The reaction O-SiMe3* + O → O-SiMe2(CH2)* + OH (hydrogen abstraction by a radical; following O-H* + SiMe3(NMe2) → O-SiMe3* + HNMe2; the grafted Si is bonded to one O of the surface) on low-cristobalite SiO2(101) with 4.9 single silanol groups per square nanometre (surface cell area 1.63 nm²) was studied in r²SCAN+rVV10, where its d(O–H) at the TS (bond formed) equals 1.36 Å, its transition-state interatomic distance of the C–H bond broken in the reaction equals 1.20 Å and its lower bound on the magnitude of the imaginary frequency at the transition state equals 280 cm⁻¹.
aqueous [Mo(NH2OH)(H2O)5]³⁺ (octahedral, quartet, ligand bound by 1 O on N, protonated at amine N; ligand, in any protonation state: hydroxylamine) was studied in B3LYP-D4/C-PCM with no outer waters, where its bond length from Mo to the ligand's O on N equals 2.045 Å, its length of the shortest Mo–OH₂ bond equals 2.145 Å and its max. molybdenum–water bond length r(Mo–O_w) equals 2.176 Å.
gaseous ZrCl2(OiPr)⁻ (singlet, anion of: dichloro(isopropoxo)zirconium) was studied in ωB97X-D3(BJ), where its Hirshfeld charge on Zr equals 0.02 e, its net charge on each Cl atom from Hirshfeld population analysis equals -0.36 e and its net Hirshfeld charge on the OiPr ligand equals -0.31 e.
the reaction Ir(EtCp)(chd)* → Ir(chd)* + (EtCp)* on Ir(111) precovered with 1.2 (EtCp) per nm² (1.61 nm² cell, chd: 1,3-cyclohexadiene) was studied in harmonic transition-state theory on rev-vdW-DF2 (remark: this method missed its lab check on clean surfaces' barriers; DFT didn't follow the whole path; the saddle is mainly another motion than the bond's breaking; may be too fast, as any rise to the separated fragments isn't counted), where its log10 of the rate constant of the forward reaction in s⁻¹ at 200 °C equals 5.3, its log10 of the rate constant of the forward reaction in s⁻¹ at 300 °C equals 6.4 and its log10 of the rate constant of the forward reaction in s⁻¹ at 400 °C equals 7.2.
Within r²SCAN+rVV10 with PBEsol's Born charges and ε∞, Ca-doped SrTiO3 perovskite (4 Ca replacing Sr per 8 f.u.) (one quasi-random cell, (001) film at +2% biaxial strain, space group Pm, pseudocubic axes a ≤ b, single domain at 0 K and fixed strain) (remark: this method missed its lab check; the perovskite cell's tilts and polarity may come from its cation order; for one orientation of the dopants; the cell is polar, so this may be a frozen ferroelectric's response; omits the quantum motion that keeps real SrTiO3 non-polar) is found to have a smallest eigenvalue of the static dielectric tensor of 29.2, a middle eigenvalue of the static dielectric tensor of 64.4 and a highest principal value of the static permittivity tensor of 93.2.
an isolated pair of neutral Ni and W atoms (lowest electronic state found, head-on collision, by centre-of-mass energy) was studied in scalar-relativistic CCSD(T) (remark: not checked against measurements; lacks spin-orbit coupling, which matters here), where its distance of closest approach at 10 eV equals 1.474 Å.
Within HSE06 (partly with r²SCAN force constants) + T-matrix and Boltzmann transport, Zr_In in ZnInGaO4 (No. 160) (ordered cell, q = +1, no phonon-electron scattering, n_def = 1e20 cm⁻³, isotropic average) (remark: the same calculation in r2SCAN missed its lab check on dopants that give free carriers; the defect's scattering is probably a little low; the change in the bonds probably reaches beyond the atoms calculated; the real, disordered material conducts heat much less well) is found to have a 200 K lattice thermal conductivity of 39.8 W/mK, a 400 K lattice thermal conductivity of 16.8 W/mK and a 600 K lattice thermal conductivity of 10.6 W/mK.
Within r²SCAN+rVV10, the band of the Si-H stretch of SiH2 bonded to Cl and Si (2 modes per cell) at the reacting site after the step SiH3Cl(g) → SiH2Cl* + H* (at the two atoms of one dimer (bare Si and bare Si)) on clean Si(001)-2×1 (2.4 nm² cell) (remark: the product may have lower forms) is found to have a harmonic wavenumber of the lowest mode in the band of 2191 cm⁻¹, a harmonic wavenumber of the highest mode in the band of 2224 cm⁻¹, a harmonic wavenumber for polarization perpendicular to the surface of 2223 cm⁻¹ and a harmonic frequency for in-plane polarization of 2196 cm⁻¹.
the gas-phase reaction Sn(NEtMe)2 → Sn(NHMe)(NEtMe) + C2H4 was studied in transition-state theory on r²SCAN-D4//PBE0-D3(BJ) (remark: not checked against measurements), where its log10 of the high-pressure-limit unimolecular rate constant k∞ in s⁻¹ at 200 °C equals -14.7, its log10 of the high-pressure-limit unimolecular rate constant k∞ in s⁻¹ at 300 °C equals -9.7 and its log10 of the high-pressure-limit unimolecular rate constant k∞ in s⁻¹ at 400 °C equals -6.2.
The etch step (*N)3SiF + HF(g) + H2O(g) → (*N)2SiF2 + *NH + H2O(g) (HF breaking the Si-N back bond, with H2O as the proton's relay) on amorphous Si3N4 functionalized with NH2 (4.3/nm²) and NH (4.3/nm²) (Si site, starting coordination 1 F (1.61 Å) + 3 N (1.74, 1.74, 1.75 Å), rupture of the 1.74 Å bond, lateral cell area 1.16 nm²) was studied in RPBE//r²SCAN+rVV10 (remark: r2SCAN+rVV10 missed its lab check on barriers; a lower path may exist; its edge-sharing tetrahedra may be unusually reactive; one patch of a glass that a learned potential made; one site of one small amorphous model; the surface is metastable, as it has a lower form), where its intrinsic activation barrier (referenced to the adsorbed reactants) equals 1.96 eV, its saddle-point energy relative to the separated-reactant asymptote equals 1.37 eV and its reverse barrier from the adsorbed products equals 2.24 eV.
the reaction (Cp)* → cyclo[CCHCHCHCH]* + H* on Si-terminated CoSi2(111) precovered with 16.1 Si per nm² (1.12 nm² surface supercell) was studied in r²SCAN+rVV10//rev-vdW-DF2 (remark: the same calculation in rev-vdW-DF2 missed its lab check on clean surfaces' barriers; the barrier may be too high, as the path starts above the reactants' lowest state), where its activation energy from the adsorbed reactant equals 1.64 eV, its activation barrier for the back reaction starting from separately adsorbed products equals 1.27 eV and its coverage-induced shift of the transition-state energy from its clean-surface value, both relative to the gas phase equals 0.41 eV.
Within r²SCAN with HSE06 band edges, As on Ta's site in B-Ta2O5 (C2/c) (in the growth that favours it most, with chemical potentials relative to the elements of -2.57 eV for As and -8.07 eV for Ta) (remark: not checked against measurements) is found to have a formation energy in the +2 charge state with the Fermi level at the valence band maximum of 0.66 eV, a formation energy in the 0 charge state with the Fermi level at the valence band maximum of 1.82 eV, a formation energy in the -1 charge state with the Fermi level at the valence band maximum of 5.27 eV, a formation energy in the -2 charge state with the Fermi level at the valence band maximum of 7.88 eV and a formation energy ΔE_f with the Fermi level at the center of the bandgap of 1.82 eV.
the Σ29 (520)[001] symmetric tilt grain boundary in fcc Cu was studied in DFT-r2SCAN (remark: this method missed its lab check), where its γ_GB equals 1.059 J/m2 and its excess volume per unit area equals 0.29 Å.
Within HSE06 on r²SCAN+rVV10 geometries, 2H-MoTe2 (P63/mmc) with 12.5% of the Mo atoms replaced by Ta (1.6×10²¹ cm⁻³) (bulk layered host at its undoped r2SCAN+rVV10 lattice constants, regularly spaced neutral dopants, without spin-orbit effects) (remark: this method missed its lab check) is found to have a plasma effective mass of holes (undoped host, rigid bands, same carrier density) of 1.29 m0 and a ħω_p (unscreened, undoped host in the RBA, equal hole density) of 1.31 eV.
Within r²SCAN+rVV10, one HCl molecule in a-SiOC (9 at.% C, H-free, Si42C10O64 supercell) (most stable location in one simulation box, center-to-nearest-atom distance in undisturbed glass: 3.26 Å, shortest contact: H···O 2.03 Å) (remark: not checked against measurements; the glass is a bond-switching model; for the intact gas, which may also react with the glass) is found to have an incorporation energy E_inc (free-gas reference, negative means bound) of -0.49 eV and a solution-energy zero-point correction ΔE_ZPE of 0.04 eV.
Ca/Zr co-substituted wurtzite AlN with cation-site fractions of 8.33% Ca and 8.33% Zr (zero pressure, one Al40Ca4Zr4N48 SQS) was studied in r²SCAN+rVV10, where its mean BEC of Al perpendicular to c equals 2.58 e, its mean BEC of Al along c equals 2.72 e, its mean BEC of Ca perpendicular to c equals 2.16 e, its mean BEC of Ca along c equals 2.34 e, its mean BEC of Zr perpendicular to c equals 3.84 e and its mean BEC of Zr along c equals 4.22 e.
Within DFT-r2SCAN, the Σ11 (7 7 10)/(1 1 14)[1-10] asymmetric tilt grain boundary in bcc W (remark: not checked against measurements) is found to have an interfacial work of separation of 5.34 J/m2.
an excess Au atom in non-crystalline As2Se3 (total cell charge +3, mean over cells of the lowest-energy site) was studied in DFT-r2SCAN (remark: a learned potential made the glass; the guest binds to a flaw of the glass in some cells), where its Bader charge of Au equals 0.03 e and its M_tot equals 0 Bohr magnetons.
Within DFT-r2SCAN, palladium replacing ruthenium at the fault corresponding to the peak of the [001](110) GSFE curve of RuAl (No. 221) (remark: this method probably overstates the magnetism) is found to have a Bader charge on Pd at the site closest to the fault plane of -1.39 e, a nearest-neighbour distance of Pd at the site closest to the fault plane of 2.457 Å, a palladium Bader net charge away from the fault (bulk-like site) of -1.57 e and a d_NN(Pd) far from the fault of 2.625 Å.
As on O's site in monoclinic HfO2 (P21/c) (charge +2, spin 1/2, on the O site with 3 Hf at a mean 2.08 Å, about C1 symmetry, nucleus: O with 4 Hf at 2.05 to 2.29 Å, 2.54 Å from the atom with the most spin) was studied in DFT-HSE06 (remark: this charge is never the stable one), where its smallest-magnitude principal value of the ¹⁷O hyperfine tensor equals -11.0 MHz, its intermediate-magnitude principal value of the ¹⁷O hyperfine tensor equals -11.2 MHz, its largest-magnitude principal value of the ¹⁷O hyperfine tensor equals -23.5 MHz and its core contribution to the ¹⁷O Fermi contact term equals 3.02 MHz.
Within PBE0-D3(BJ), gaseous MoCl5(NHMe2) is found to have a permanent dipole moment of 4.00 D, an E_HOMO of -7.26 eV, a calculated HOMO-LUMO separation of 2.50 eV, a zero-point vibrational energy of 272.0 kJ/mol, a standard molar entropy at 298 K of 498 J/(mol K) and a strongest IR band position (harmonic) of 382 cm⁻¹.
Within DFT-r2SCAN, interstitial boron at the commensurate interface between Al3Sc(111) and the nitrogen-terminated TiN(111) surface (optimal segregation site, A = 0.87 nm² per solute, coincidence lattice of 1:4 surface meshes, azimuthal rotation 0°, TiN strained by -3.4% and -3.4%) (remark: an idealized interface, with no sites tried inside the TiN) is found to have a shortest B-Al distance from the solute of 2.08 Å, a shortest B-Sc distance from the solute of 2.19 Å, a shortest B-N distance from the solute of 2.62 Å, an atoms-in-molecules (AIM) charge of the B solute atom of -3.39 e and a Voronoi volume of the B solute of 9.6 Å^3.
the gas-phase dissociation c-C3F6⁺ (rearranged) → C3F5 (SMILES F[C]1C(F)(F)C1(F)F) + F⁺ (parent molecule: hexafluorocyclopropane) was studied in ωB97M-V//ωB97X-D3(BJ) (remark: not checked against measurements), where its E_diss at 0 K equals 12.39 eV.
A surface Al atom (bonded to 3 O, and to Cl of the adsorbate; 0.6 Å above the adsorbate-free surface's top heavy atom) beside reacted HCl (split into Cl (on Al) and H (on O)) on clean (0001) face of Al2O3 in the alpha phase (surface coverage 0.73 nm⁻²) was studied in PBEsol ΔSCF on r²SCAN+rVV10 geometries (remark: its lab check passed, but had no case like this; its calibration, in a metal, may not carry over; other products may be lower), where its Al 2p3/2 BE (vs. E_vac of the adsorbate-free surface, one-point calibration to experiment) equals 78.57 eV.